Y4S5Te (C2/m), on the lattice of Bi4S5Te | DFT-r2SCAN | mean nearest-neighbor separation: 2.750 angstrom | average distance from the Y site to its 6 nearest neighbors: 2.893 angstrom
WMoRhCu (Pmmm), on the lattice of WMoRhPt | DFT-r2SCAN | mean nearest-neighbor separation: 2.717 angstrom | average distance from the Cu site to its 12 nearest neighbors: 2.761 angstrom